Computed values

We ran HSE06-D3(BJ)//r2SCAN+rVV10 on the etch step *OH + *OH → *O + H2O(g) (H2O forming from OH and a neighbouring OH; once the site has reacted with 2 HBr) on bare TiO2-terminated tetragonal SrTiO3(001) (lateral cell area of 1.21 nm²) (remark: not checked against measurements; other bonds change too; the initial surface may have a lower form) and found that its reaction energy (to the separated products, at the best site found) is 1.47 eV.
When the gas-phase protolysis NiCp2 + HCl → NiCpCl + CpH is calculated with PBE0-D3(BJ)//ωB97X-D3(BJ) (remark: the same calculation in ωB97M-V missed its lab check on transition metals' reaction enthalpies), the reaction enthalpy at 298 K is 5.9 kJ/mol.
When Ta at the coincidence-lattice interface between Cu(111) and Si-terminated 3C-SiC(111) (one impurity atom per 0.72 nm², near-coincidence match of 13:9 surface cells, in-plane rotation 13.9°, misfit accommodated by straining SiC -1.4% and -1.4%) is calculated with r2SCAN (remark: this method missed its lab check; an idealized interface, with no sites tried inside the SiC; the conductor would break within itself first; includes a transfer of charge that parted faces wouldn't have), the Rice-Wang change in the work of separation per solute atom (negative if embrittling) (solute on the SiC fracture surface) is 1.36 eV and the change in the work of separation per area (solute on the SiC fracture surface) is 0.30 J/m².
We ran rev-vdW-DF2//r2SCAN+rVV10 on the reaction O-H* + TiCl4 → O-TiCl3* + HCl at a full inhibitor layer of bis(dimethylamino)dimethylsilane (bound by SiMe2(NMe2)2 + H* → SiC4H12N* + C2H7N; 2.0 per nm²) on amorphous TiO2 with 4.1 OH per nm² (1.46 nm² cell) (remark: not checked against measurements; one patch of a glass that a learned potential made) and found that its reaction energy (from the separated reactants to the separated products) is 0.47 eV.
We ran harmonic transition-state theory on r2SCAN+rVV10//rev-vdW-DF2 on the reaction Ru(acac)2(CO)2* → Ru(acac)(CO)2* + acac* on Ru(0001) precovered with 5.7 NH per nm² (1.59 nm² cell, acac: acetylacetonate) (remark: the same calculation in rev-vdW-DF2 missed its lab check on clean surfaces' barriers; DFT didn't follow the whole path; may be too fast, as any rise to the separated fragments isn't counted) and found that its log10 of the forward rate constant in s⁻¹ (200 °C) is 5.3, its log10 of the forward rate constant in s⁻¹ (300 °C) is 6.9 and its log10 of the forward rate constant in s⁻¹ (400 °C) is 8.0.
When a neutral V atom interacting with a neutral Sb atom in vacuum (lowest-energy state found, with respect to the isolated atoms) is calculated with scalar-relativistic CCSD(T) (remark: not checked against measurements; less sure, as one determinant describes the pair poorly), the interaction energy (2.4 Å apart) is -1.477 eV.
We ran optB88-vdW//rev-vdW-DF2 on Al[iPrNC(CH3)NiPr](CH3)2 on the (110) face of NiAl exposing both Al and Ni atoms (iPr-amd: N,N'-diisopropylacetamidinate) (remark: the same calculation in rev-vdW-DF2 missed its lab check on binding energies) and found that its harmonic free energy of adsorption at 10 Pa (200 °C) is 0.40 eV, its harmonic free energy of adsorption at 10 Pa (300 °C) is 0.69 eV and its harmonic free energy of adsorption at 10 Pa (400 °C) is 0.97 eV.
When the etch step *AlF2 + *F → AlF3(g) (the Al is an adatom, and takes F from the terrace) on RuAl(110) with 4.0 F per nm² on its terrace (1.00 nm² cell) is calculated with transition-state theory on r2SCAN+rVV10 (remark: not checked against measurements; r2SCAN+rVV10's magnetism here may be an artefact; the products lie above the transition state), the log10 of the rate constant of crossing the barrier in s⁻¹ (25 °C) is 5.0, the log10 of the rate constant of crossing the barrier in s⁻¹ (250 °C) is 8.4 and the log10 of the rate constant of crossing the barrier in s⁻¹ (600 °C) is 10.3.
When a boron–phosphorus defect pair (B_C–P_Si) in 3C-SiC (most favourable atomic arrangement for each defect charge) is calculated with DD-r2SCAN (remark: not checked against measurements), the relaxation volume (charge +1, Fermi level at the valence band top) is 2.3 Å³, the relaxation volume (charge +1, Fermi level at the conduction band bottom) is 2.0 Å³, the slope of the formation energy with tensile biaxial strain in the (001) plane (charge +1, Fermi level at the valence band top, minimum over orientations) is -68 meV/%, the slope of the formation energy with tensile biaxial strain in the (001) plane (charge +1, Fermi level at the valence band top, maximum over orientations) is 2 meV/%, the slope of the formation energy with tensile strain under uniaxial stress along [110] (charge +1, Fermi level at the valence band top, minimum over orientations) is -43 meV/% and the slope of the formation energy with tensile strain under uniaxial stress along [110] (charge +1, Fermi level at the valence band top, maximum over orientations) is 45 meV/%.
We ran r2SCAN on a Ga atom (bonded to 4 O; 3.54 Å from the defect) at interstitial H (charge -1; as a hydroxyl; nearest metals Zn at 2.5 Å, Ga at 2.5 Å, In at 2.7 Å, Ga at 2.8 Å and Ga at 2.8 Å) in a-InGaZnO (In:Ga:Zn = 2:2:1) (remark: not checked against measurements; a learned potential made the glass; metals trap two of the electrons, and in HSE06 such forms are almost never as stable as charge +1; without the cell's charged background, about 0.2 eV higher per unit of positive charge; with the core hole its sign may differ) and found that its initial-state Ga 1s binding-energy shift (relative to its element's mean in the defect-free film) is 0.53 eV and its initial-state Ga 1s binding-energy shift (relative to the same atom without the defect) is -0.01 eV.
When the reaction [C6H5N]H* + Hf(NEtMe)4 → [C6H5N]Hf(NEtMe)3* + HNEtMe (Hf(NEtMe)4 = tetrakis(ethylmethylamido)hafnium) at a full inhibitor layer of aniline (bound by aniline + OH* → C6H6N* + H2O; 4.2 per nm²), less one molecule per cell, on amorphous HfO2 with 6.7 OH per nm² (1.19 nm² cell) is calculated with ωB97M-V//r2SCAN+rVV10 (remark: not checked against measurements; one patch of a glass that a learned potential made), the transition-state energy (relative to the separated reactants) is 0.05 eV, the reaction energy (from the separated reactants to the adsorbed products) is -0.43 eV and the reaction energy (from the separated reactants to the separated products) is -0.11 eV.
We ran r2SCAN + Kubo-Greenwood on PBEsol geometries on O atoms randomly occupying interstitial sites in AlMo3 (Pm-3n) (mean over directions with stationary atoms, 6.2 defects for every 100 sites of the host lattice) (remark: not checked against measurements) and found that its residual resistivity is 103 μΩ cm and its residual resistivity per defect concentration is 16 μΩ cm per % of sites.
When an O atom (neighbours Ga at 1.86 Å (which has 3 O), Zn at 1.87 Å (4 O), In at 2.06 Å (6 O); 2.84 Å from the defect) at an O vacancy (charge 0; the missing O was bonded to 1 In, 1 Ga and 1 Zn; nearest metals Ga at 1.4 Å, Zn at 1.8 Å, In at 2.2 Å, Zn at 3.0 Å and In at 3.5 Å) in amorphous InGaZnO4 of low density (5.24 g/cm³) is calculated with r2SCAN with a full core hole (remark: such values missed their lab check; a learned potential made the glass), the shift of the onset of the O K-edge absorption (relative to the same atom without the defect) is -0.41 eV and the shift of the centroid of the O K-edge absorption (relative to the same atom without the defect) is 0.00 eV.
When antipolar orthorhombic (Pbca) Hf0.5Zr0.5O2 co-doped with 12.5 cat.% Y and 12.5 cat.% Ta (zero pressure, one Hf12Zr12Y4Ta4O64 SQS) is calculated with r2SCAN+rVV10, the mean Bader charge of Y is 2.24 e, the mean Bader charge of Hf is 2.73 e, the mean Bader charge of Zr is 2.69 e, the mean Bader charge of Ta is 3.04 e and the mean Bader charge of O is -1.35 e.
We ran rev-vdW-DF2 on SiF2I2 adsorbed on Si-terminated tetragonal MoSi2(112) (remark: this method missed its lab check on binding energies) and found that its harmonic free energy of adsorption at 10 Pa (200 °C) is 0.76 eV, its harmonic free energy of adsorption at 10 Pa (300 °C) is 1.02 eV and its harmonic free energy of adsorption at 10 Pa (400 °C) is 1.28 eV.
We ran PBEsol on polar orthorhombic (Pca21) ZrO2 with Sn on 12.5% of the cation sites (stress-free, one SQS (Zr28Sn4O64), homogeneous switching, polar layers become spacers and spacers become polar) (remark: not checked against measurements) and found that its energy of the reversed state relative to the start, with the dopants left in place is 0.7 meV per formula unit and its spontaneous polarization (half the charge switched along c) is 49.1 μC/cm².
When gaseous AlCl2(NC4H8) (name: dichloro(pyrrolidino)aluminium) is calculated with PBE0-D3(BJ)//ωB97X-D3(BJ) (remark: not checked against measurements), the adiabatic ionization energy is 7.93 eV, the adiabatic electron affinity is 0.81 eV and the anion vertical detachment energy is 1.89 eV.
We ran PBE0-D3(BJ) on the gas-phase reaction [B(SMe)3]2 → 2 B(SMe)3 (remark: not checked against measurements; the dimer is a loose pair) and found that its dissociation enthalpy at 298 K is 37.2 kJ/mol and its reaction entropy at 298 K and 1 bar is 180 J/(mol K).
We ran LAK on r2SCAN geometries on an O atom (bonded to 3 In and 1 Zn; 3.91 Å from the defect) at an O vacancy (charge 0; the missing O was bonded to 3 In and 1 Zn; nearest metals In at 1.7 Å, In at 2.1 Å, Zn at 2.4 Å, In at 2.7 Å and Zn at 3.1 Å) in a-InGaZnO (In:Ga:Zn = 4:2:3) (remark: such values missed their lab check; a learned potential made the glass; it may ionize in a larger cell) and found that its quadrupole coupling C_Q of ¹⁷O is -1.05 MHz.
We ran HSE06-D3(BJ) on r2SCAN+rVV10 geometries on a single Ar atom interacting with a perfect free-standing monolayer of 1H-MoSe2 (at the vdW adsorption minimum) and found that its calculated gap between the filled and empty levels at Γ (in a periodic sheet of 81 atoms) is 1.92 eV.
We ran r2SCAN on Cl on O's site in amorphous In-Ga-Zn oxide (In:Ga:Zn = 5:1:6) (at an O site originally bonded to Zn at 1.91 Å, Zn at 1.93 Å, Zn at 1.94 Å, Zn at 1.98 Å, Fermi level at the conduction band minimum, against ½Cl2 and ½O2) (remark: a learned potential made the glass; not checked against measurements; one site in one model) and found that its formation energy (charge +1) is 1.46 eV.
When the aqueous cleavage of the Si-N bond of Si(NH2)3-NH2 (a cluster model of silicon nitride) by HF with H3O⁺ (3 further explicit waters, etchant at 1 mol/L, its parts already together, associative path) is calculated with ωB97M-V/SMD//B3LYP-D4 (remark: this method missed its lab check), the electronic energy of the third intermediate relative to the separated reactants (adduct) is -208.5 kJ/mol, the electronic energy of the fourth intermediate relative to the separated reactants (adduct) is -203.8 kJ/mol, the electronic energy of the fourth transition state relative to the separated reactants (Si-F forms) is -175.2 kJ/mol, the electronic energy of the fifth intermediate relative to the separated reactants (adduct) is -256.5 kJ/mol, the electronic energy of the sixth intermediate relative to the separated reactants (adduct) is -257.1 kJ/mol and the electronic energy of the fifth transition state relative to the separated reactants (Si-N breaks) is -216.2 kJ/mol.
We ran r2SCAN+rVV10 on one adsorbed V atom on an Co(0001) substrate (remark: this method missed its lab check on metal adatoms; functionals disagree on its spin) and found that its adsorption energy from the free atom (negative if bound) is -4.148 eV.
We ran rev-vdW-DF2//r2SCAN+rVV10 on the reaction Mo(C6H6)2 → C12H11Mo* + H* (by C-H scission) at a full inhibitor layer of butanethiol (bound by BuSH → C4H9* + S* + ½ H2; 2.7 per nm²) on bare W(110) surface (lateral cell area: 1.48 nm²) (remark: not checked against measurements; a structure isn't fully relaxed; the inhibitors move aside, over an unknown barrier) and found that its reaction energy (from the separated reactants to the adsorbed products) is -0.09 eV.